Simulation summary

Calculations on a Bi₂O₂Se(001) slab (space group C2/c) (11.5 Å film) with HISS yield an electron affinity (EA) of 4.0 eV.